Calculated properties

| Compound | Symmetry | System | Functional | Cell parameter a [Å] | c-axis lattice parameter [Å] | Calculated density [g/cm^3] | Mean NN distance [Å] | min. Nb–1NN distance [Å] | Maximum distance from Nb to its first-shell neighbors [Å] |
|---|---|---|---|---|---|---|---|---|---|
| VNbSe<sub>4</sub> | P-6m2 | +0.8% biaxial strain in the (0001) plane | PBE+D3(BJ) | 3.390 | 12.34 | 6.214 | 2.547 | 2.586 | 2.586 |